Simulation summary

| compound | space group | case | theory | result |
|---|---|---|---|---|
| wurtzite InN | P63mc | Zr on In's site | HSE06 | distance from the Zr atom to its nearest neighbour, N (charge +1) 2.08 Å; displacement of the Zr atom from the lattice site (charge +1) 0.02 Å |
| c-boron nitride | - | substitutional zirconium impurity at the boron site (ZrB) | HSE06 | distance from the Zr atom to its nearest neighbour, N (charge +1) 1.89 Å; displacement of the Zr atom from the lattice site (charge +1) 0.04 Å; distance from the Zr atom to its nearest neighbour, N (charge 0) 1.89 Å; displacement of the Zr atom from the lattice site (charge 0) 0.17 Å |